At the r2SCAN level, the tetragonal P42/nmc phase of ZrO2 with Gd (6.25% of cation sites) and Sc (6.25% of cation sites), charge-balanced by vacancies on 3.12% of the O sublattice (stress-free, one quasi-random Zr28Gd2Sc2O62 cell) (remark: not checked against measurements; the tetragonal cell is distorted, and is tetragonal only on average) shows an average high-frequency dielectric constant ε∞ of 4.98.